Crystal & Space group & Functional & Energy of formation [eV/atom] & measured \\
\hline
Sb3TeI7 & P3m1, No. 156 & r²SCAN+D4 & -0.34 & - \\
Al2CO & Pmc21, No. 26 & HSE06+D3 & -1.36 & - \\
LiSbO3 & C2/m, No. 12 & DFT (r2SCAN) & -1.84 & - \\
C49 HfSi2 & Cmcm, No. 63 & DFT-PBE & -0.56 & - \\
Zn3H4Te3 & R-3c, No. 167 & DFT (r2SCAN) & -0.24 & - \\
Pd2Si & P-62m & DFT (r2SCAN) & -0.68 & formation enthalpy = -240.2 kJ/mol \\
YbScAu2 & Fm-3m, No. 225 & r²SCAN+rVV10 & -0.84 & - \\
brannerite-type ZnV2O6 & - & r²SCAN+U & -2.20 & - \\
Pb3ZnGe4SiO14 & P3, No. 143 & DFT (r2SCAN) & -1.82 & - \\
Th2S3 & Pnma & DFT-PBE & -1.97 & formation enthalpy = -262 kcal/mol (298 K) \\
BaNb2O3(PO4)2 & R32, No. 155 & DFT (r2SCAN) & -2.87 & - \\
LiScC & P4/nmm, No. 129 & DFT (r2SCAN) & -0.23 & - \\
Tl5Se2Br & I4/mcm, No. 140 & HSE06+D3 & -0.51 & formation enthalpy = -384.3 kJ/mol (298 K, EMF) \\
Ag2PdCl4 & Cmce, No. 64 & r²SCAN+rVV10 & -0.68 & - \\
MgBeSe2 & I-42d & r²SCAN+rVV10 & -1.16 & - \\
Cd2GeO4 & Pna21, No. 33 & r²SCAN+rVV10 & -1.59 & - \\
LiMoO3Cl & P21/m & r²SCAN+D4 & -2.03 & - \\
CsLiSO4 & Pnma, No. 62 & DFT (r2SCAN) & -2.06 & - \\
SrAgAs & P63/mmc, No. 194 & r²SCAN+rVV10 & -0.92 & - \\
Y3ThN4 & Pm-3m, No. 221 & DFT (r2SCAN) & -1.90 & - \\
BaPdTl & C2/m, No. 12 & DFT (r2SCAN) & -0.55 & - \\
PdP2Br2 & P21/c & DFT (r2SCAN) & -0.47 & - \\
NiThN2 & P4/mmm, No. 123 & DFT (r2SCAN) & -1.06 & - \\
ZrRh3B & Pm-3m, No. 221 & r²SCAN+rVV10 & -0.79 & - \\